First-principles data

Calculations on zinc-blende AlP in F-43m with PBE yield an effective mass of electrons of 0.33 m0.
With PBE, we obtain for ordered YSc₀.₅In₀.₅N₂ in #8 an effective mass of electrons of 0.38 m0.
Calculations on ordered CuIn₀.₅Al₀.₅O₂ in #10 with PBEsol yield an effective mass of electrons of 0.57 m0.
With PBE, we obtain for InGa₃Al₂P₆ in #8 (under biaxial strain of +2.4% in the (100) plane, other dimensions fixed) an effective mass of electrons of 0.11 m0.
With SCAN, we obtain for ordered Sn₀.₅Ge₀.₅O₂ in #13 (biaxially strained by +1% in the (001) plane) an effective mass of electrons of 0.18 m0.
With r2SCAN+D3(BJ), we obtain for InGa3S4 in P3m1 (on the lattice of InGa3Se4) an effective mass of electrons of 0.21 m0.
With SCAN, we obtain for ordered W₀.₅Mo₀.₅SSe in #187 (remark: doubtful) an effective mass of electrons of 0.40 m0.
Calculations on LiInS2 in Pmmm with PBE+D3(BJ) (remark: doubtful: the gap is so narrow that the bands may be inverted) yield an effective mass of electrons of 0.55 m0.
With PBEsol, we obtain for SnGe₆SeTe₆ in #8 (+4.5% strain applied along the [100] axis) (remark: doubtful: the gap is so narrow that the bands may be inverted) an effective mass of electrons of 0.23 m0.
With r2SCAN+D3(BJ)-ATM, we obtain for Cs₄BiTaCl₁₂ in #166 (biaxially strained by +1% in the (0001) plane) (remark: doubtful: the result may have an error that comes from the set-up or the analysis) an effective mass of electrons of 4.21 m0.
Calculations on CuInPI in #24 (under +3% shear between [010] and [001]) with PBE (remark: doubtful: the gap is so narrow that the bands may be inverted) yield an effective mass of electrons of 0.06 m0.
Calculations on BaPbHf₂S₆ in #123 with PBEsol yield an effective mass of electrons of 0.24 m0.
Calculations on LaPtSb in F-43m with WC yield an effective mass of electrons of 0.04 m0.
Calculations on LaHO₂ in #11 (biaxially strained by -4.5% in the (001) plane) with PBEsol yield an effective mass of electrons of 0.61 m0.
With PBEsol, we obtain for PbS₂O₅ in #14 (under biaxial strain of +3% in the (001) plane, other dimensions fixed) (remark: doubtful) an effective mass of electrons of 1.48 m0.
Calculations on SnPtS₄ in #164 (biaxially strained by +1.5% in the (0001) plane) with PBE+D3(BJ) yield an effective mass of electrons of 0.39 m0.
Calculations on GeSi₆ in #160 with TPSS yield an effective mass of electrons of 0.26 m0.
With PBEsol, we obtain for LaScAl₂O₆ in #155 an effective mass of electrons of 2.06 m0.
With LDA, we obtain for ordered Ge₁.₅Si₁.₅N₄ in #174 an effective mass of electrons of 0.38 m0.
With LDA+U, we obtain for Sn2ZrTiO6 in P4/mmm an effective mass of electrons of 0.25 m0.
With PBE, we obtain for CTi3O8 in P3m1 an effective mass of electrons of 1.31 m0.
With PBEsol+U, we obtain for CdCoF₄ in #65 an effective mass of electrons of 0.47 m0.
Calculations on Al₆P₅As in #156 (pressurized to 3 GPa) with PBEsol yield an effective mass of electrons of 0.31 m0.
With LDA, we obtain for Al₇PAs₆ in #44 (remark: doubtful) an effective mass of electrons of 0.32 m0.
Calculations on GaB2AsSb2 in Imm2 with TPSS yield an effective mass of electrons of 0.29 m0.
Calculations on CaPbHfTiO₆ in #6 (pressurized to 12 GPa) with LAK (remark: doubtful: the cells may differ in a second way, such as a distortion that only some of them made, so their differences needn't come from the stated change) yield an effective mass of electrons of 0.81 m0.
With GLLB-SC, we obtain for ordered InSe₀.₅S₀.₅ in #31 an effective mass of electrons of 0.35 m0.
Calculations on Ca2TiSnO6 in Pmm2 with PBE yield an effective mass of electrons of 1.81 m0.
Calculations on Sc3InN4 in Cmmm (+2.4% biaxial strain in the (001) plane, other dimensions held) with PBEsol yield an effective mass of electrons of 0.28 m0.
With PBEsol, we obtain for AlBN2 in P-4m2 an effective mass of electrons of 0.42 m0.
Calculations on Ge₂SiN₄ in #9 with PBEsol yield an effective mass of electrons of 0.30 m0.
With PBE, we obtain for LiGaSe2 in I-42d an effective mass of electrons of 0.24 m0.